cubic InN (F-43m, No. 216) | GFN1-xTB (tight binding) | bulk modulus: 77 GPa; vs experimental value: InN (wurtzite, P63mc): bulk modulus = 144 GPa (X-ray diffraction)
CaCoNiP2 (I-4m2) | DFT-r2SCAN | net moment: 0.31 μB/atom
rhombohedral AlScN2 (R-3m, No. 166) | HSEsol | theoretical smallest direct gap: 3.875 eV
triclinic Zn4Te3S (P1, No. 1) | PW91 | volume: 27.6 Å³/atom